We ran r²SCAN with spin–orbit coupling on Ti3FeRh2Al3 [P-62m] and found that its magnetocrystalline anisotropy K is 0.017 MJ/m³ and its magnetocrystalline anisotropy energy is 0.014 meV per magnetic atom. When O6RhRuSr [P312] is calculated with r²SCAN with spin–orbit coupling, the magnetocrystalline anisotropy K is -1.93 MJ/m³ and the magnetocrystalline anisotropy energy is -0.74 meV per magnetic atom. We ran r²SCAN with spin–orbit coupling on V6Mn5Ir [Immm] and found that its magnetocrystalline anisotropy K is 1.50 MJ/m³ and its magnetocrystalline anisotropy energy is 0.14 meV per magnetic atom. When As4MoV [Cm] is calculated with r²SCAN with spin–orbit coupling, the magnetocrystalline anisotropy K is 0.0030 MJ/m³ and the magnetocrystalline anisotropy energy is 0.0019 meV per magnetic atom. When NiIr4 [R-3m] is calculated with r²SCAN with spin–orbit coupling, the magnetocrystalline anisotropy K is 2.75 MJ/m³ and the magnetocrystalline anisotropy energy is 1.2 meV per magnetic atom. We ran r²SCAN with spin–orbit coupling on Fe6P4Ti [P-6m2] and found that its magnetocrystalline anisotropy K is -0.11 MJ/m³ and its magnetocrystalline anisotropy energy is -0.015 meV per magnetic atom. We ran r²SCAN with spin–orbit coupling on ordered FeAs0.5P0.5 [Pmc21] and found that its magnetocrystalline anisotropy K is 0.20 MJ/m³ and its magnetocrystalline anisotropy energy is 0.031 meV per magnetic atom. We ran r²SCAN with spin–orbit coupling on Fe2Rh3Pd [P4/mmm] and found that its magnetocrystalline anisotropy K is -0.20 MJ/m³ and its magnetocrystalline anisotropy energy is -0.052 meV per magnetic atom. We ran r²SCAN with spin–orbit coupling on Sc2TiMnSi2 [P-4m2] and found that its magnetocrystalline anisotropy K is 0.12 MJ/m³ and its magnetocrystalline anisotropy energy is 0.079 meV per magnetic atom. We ran r²SCAN with spin–orbit coupling on Ga3Ni12Si [P4/mmm] and found that its magnetocrystalline anisotropy K is 0.0095 MJ/m³ and its magnetocrystalline anisotropy energy is 0.0009 meV per magnetic atom. We ran r²SCAN with spin–orbit coupling on AsFePd5 [P4/mmm] and found that its magnetocrystalline anisotropy K is -0.22 MJ/m³ and its magnetocrystalline anisotropy energy is -0.14 meV per magnetic atom. We ran r²SCAN with spin–orbit coupling on CrMgNO [P4/mmm] and found that its magnetocrystalline anisotropy K is 0.11 MJ/m³ and its magnetocrystalline anisotropy energy is 0.025 meV per magnetic atom. We ran r²SCAN with spin–orbit coupling on MnNa2O4Tl [P2/m] and found that its magnetocrystalline anisotropy K is 0.024 MJ/m³ and its magnetocrystalline anisotropy energy is 0.014 meV per magnetic atom. When CuNi2Rh [P4/mmm] is calculated with r²SCAN with spin–orbit coupling, the magnetocrystalline anisotropy K is 0.91 MJ/m³, the magnetocrystalline anisotropy energy is 0.089 meV per magnetic atom, the magnetic anisotropy field HK is 4.1 T, the κ (magnetic hardness) is 1.91 and the BH_max limit is 63 kJ/m³. We ran r²SCAN with spin–orbit coupling on CsMnSe2 [C2/c] and found that its magnetocrystalline anisotropy K is 0.26 MJ/m³ and its magnetocrystalline anisotropy energy is 0.21 meV per magnetic atom. We ran r²SCAN with spin–orbit coupling on HfVGa [I4/mmm] and found that its magnetocrystalline anisotropy K is 0.68 MJ/m³ and its magnetocrystalline anisotropy energy is 0.22 meV per magnetic atom.